| crystal | space group | system | theory | static dielectric constant used in AMSET | effective phonon energy for polar optical scattering [meV] |
|---|---|---|---|---|---|
| monoclinic Ga3CuAs2Te2 | No. 5 | temperature: 600, bands: hse06, carriers: electrons, doping: 19 | phonons at Γ and the response to a field (r²SCAN) | 15.3 | 25 |